Simulation summary

Within HSE12s, ZrSSe (P3m1) ((0001) plane strained biaxially by +1%) is found to have a calculated smallest direct gap of 2.094 eV.
Li2BeBr4 (I-42m) was studied in hybrid DFT (HSE06), where its calculated smallest direct gap equals 6.351 eV.
TlK2CsCl4 (P2/m) ((001) plane strained biaxially by +0.8%) was studied in HISS, where its calculated smallest direct gap equals 5.569 eV, its ΔE vs. the undeformed cell equals 0.302 meV per atom and its average of the two in-plane principal stresses (tension taken as positive) equals 0.173 GPa.
HgMoO4 (mercuric molybdate) (C2/c) was studied in hybrid DFT (HSE06), where its calculated smallest direct gap equals 3.803 eV.
Within DFT (r2SCAN), Sc2CuAgSn2S6 (Cm) is found to have a calculated smallest direct gap of 1.460 eV.
Within mTASK, In4RbI5 (I4/m) is found to have a calculated smallest direct gap of 3.537 eV.
Within hybrid DFT (HSE06), Pb2CsF5 (I4/mmm) is found to have a calculated smallest direct gap of 4.819 eV.
Within hybrid DFT (HSE06), ZnSrC2O6 (R-3) is found to have a calculated smallest direct gap of 6.754 eV, a hole eff. mass (directional harmonic avg.) of 2.784 m_e, an isotropic shear modulus μ (Hill approximation) of 32.51 GPa, a VRH Young's modulus of 87.17 GPa, an elastic modulus C11 of 174.0 GPa and an elastic modulus C12 of 84.57 GPa.
Within revM11, AuRb2Br (R-3m) (at the lattice parameters of Rb2AuCl) is found to have a calculated smallest direct gap of 7.551 eV.
AlSiCN (P3m1) ((0001) plane strained biaxially by -2.4%) was studied in WC, where its calculated smallest direct gap equals 4.248 eV.
Ba2NaO6I (Fm-3m) was studied in DD-RSH-CAM, where its calculated smallest direct gap equals 6.683 eV.
InKCl3 (R3) ((0001) plane strained biaxially by +1%) was studied in GW (G0W0@HSE06), where its calculated smallest direct gap equals 4.946 eV.